{"formula": "a-InGaZnO (In:Ga:Zn = 2:1:3)", "case": "O atom (bonded to 4 Zn; 2.40 Å from the defect) at interstitial H (charge -1; as H on metal; nearest metals Zn at 1.9 Å, In at 1.9 Å, Zn at 2.1 Å, Zn at 2.2 Å and In at 3.4 Å)", "xc": "DFT (r2SCAN)", "remark": "not checked against measurements; a learned potential made the glass; usually not the lowest form at this charge; includes a lasting rearrangement of the glass; without the cell's charged background, about 0.2 eV higher per unit of positive charge; with the core hole its sign may differ", "initial-state oxygen 1s core-electron binding energy minus its mean value in the film without defects [eV]": 0.03, "initial-state oxygen 1s core-electron binding energy minus that of the same atom without the defect [eV]": 0.08}
{"formula": "amorphous In-Ga-Zn oxide (In:Ga:Zn = 5:1:3)", "case": "O atom (bonded to 1 In and 3 Zn; 3.32 Å from the defect) at an O vacancy holding one H (charge +1; as H on metal; the missing O was bonded to 2 In and 2 Zn; nearest metals Zn at 1.8 Å, In at 2.2 Å, In at 2.2 Å, Zn at 2.9 Å and Zn at 3.5 Å)", "xc": "DFT (r2SCAN)", "remark": "not checked against measurements; a learned potential made the glass; without the cell's charged background, about 0.2 eV higher per unit of positive charge; with the core hole its sign may differ", "initial-state oxygen 1s core-electron binding energy minus its mean value in the film without defects [eV]": 0.00, "initial-state oxygen 1s core-electron binding energy minus that of the same atom without the defect [eV]": 0.03}
{"formula": "a-In-Zn-O (cation ratio In:Zn = 5:1)", "case": "O atom (bonded to 4 In; 3.60 Å from the defect) at an O vacancy (charge 0; the missing O was bonded to 2 In and 1 Zn; nearest metals In at 1.2 Å, In at 2.1 Å, Zn at 2.2 Å, Zn at 3.1 Å and In at 3.4 Å)", "xc": "DFT (r2SCAN)", "remark": "not checked against measurements; a learned potential made the glass; with the core hole its sign may differ", "initial-state oxygen 1s core-electron binding energy minus its mean value in the film without defects [eV]": 0.34, "initial-state oxygen 1s core-electron binding energy minus that of the same atom without the defect [eV]": 0.03}
{"formula": "amorphous In-Ga-Zn oxide (In:Ga:Zn = 3:2:1)", "case": "O atom (bonded to 1 In, 1 Ga and 1 Zn; 3.99 Å from the defect) at interstitial H (charge +1; as a hydroxyl; nearest metals Zn at 2.4 Å, In at 2.5 Å, Zn at 2.5 Å, Ga at 2.6 Å and Zn at 2.7 Å)", "xc": "DFT (r2SCAN)", "remark": "not checked against measurements; a learned potential made the glass; without the cell's charged background, about 0.2 eV higher per unit of positive charge; with the core hole its sign may differ", "initial-state oxygen 1s core-electron binding energy minus its mean value in the film without defects [eV]": -0.15, "initial-state oxygen 1s core-electron binding energy minus that of the same atom without the defect [eV]": 0.05}
{"formula": "amorphous In-Ga oxide (In:Ga = 1:5)", "case": "O atom (bonded to 1 In and 3 Ga; to 3 Ga without the defect; 2.74 Å from the defect) at interstitial H (charge -1; as H on metal; nearest metals Ga at 1.5 Å, Ga at 2.7 Å, Ga at 2.8 Å, Ga at 2.9 Å and Ga at 3.1 Å)", "xc": "DFT (r2SCAN)", "remark": "not checked against measurements; a learned potential made the glass; usually not the lowest form at this charge; without the cell's charged background, about 0.2 eV higher per unit of positive charge; with the core hole its sign may differ", "initial-state oxygen 1s core-electron binding energy minus its mean value in the film without defects [eV]": 0.28, "initial-state oxygen 1s core-electron binding energy minus that of the same atom without the defect [eV]": -0.02}
{"formula": "a-In-Zn-O (cation ratio In:Zn = 1:5)", "case": "O atom (bonded to 1 In and 3 Zn; 3.73 Å from the defect) at interstitial H (charge -1; as H on metal; nearest metals Zn at 1.7 Å, Zn at 1.7 Å, Zn at 1.9 Å, Zn at 3.1 Å and Zn at 3.2 Å)", "xc": "DFT (r2SCAN)", "remark": "not checked against measurements; a learned potential made the glass; usually not the lowest form at this charge; without the cell's charged background, about 0.2 eV higher per unit of positive charge; with the core hole its sign may differ", "initial-state oxygen 1s core-electron binding energy minus its mean value in the film without defects [eV]": 0.17, "initial-state oxygen 1s core-electron binding energy minus that of the same atom without the defect [eV]": 0.12}
{"formula": "a-Ga-Zn-O (cation ratio Ga:Zn = 2:1)", "case": "O atom (bonded to 1 Ga and 2 Zn; 3.45 Å from the defect) at an O vacancy (charge 0; the missing O was bonded to 2 Ga and 1 Zn; nearest metals Ga at 1.5 Å, Ga at 1.6 Å, Zn at 2.4 Å, Zn at 3.1 Å and Ga at 3.2 Å)", "xc": "DFT (r2SCAN)", "remark": "not checked against measurements; a learned potential made the glass; with the core hole its sign may differ", "initial-state oxygen 1s core-electron binding energy minus its mean value in the film without defects [eV]": -0.22, "initial-state oxygen 1s core-electron binding energy minus that of the same atom without the defect [eV]": 0.29}
{"formula": "a-InGaZnO (In:Ga:Zn = 3:1:1)", "case": "O atom (bonded to 3 In; 1.91 Å from the defect) at interstitial H (charge +1; as a hydroxyl; nearest metals Ga at 2.4 Å, In at 2.6 Å, Ga at 2.6 Å, In at 2.9 Å and In at 2.9 Å)", "xc": "DFT (r2SCAN)", "remark": "not checked against measurements; a learned potential made the glass; without the cell's charged background, about 0.2 eV higher per unit of positive charge; with the core hole its sign may differ", "initial-state oxygen 1s core-electron binding energy minus its mean value in the film without defects [eV]": -0.74, "initial-state oxygen 1s core-electron binding energy minus that of the same atom without the defect [eV]": 0.19}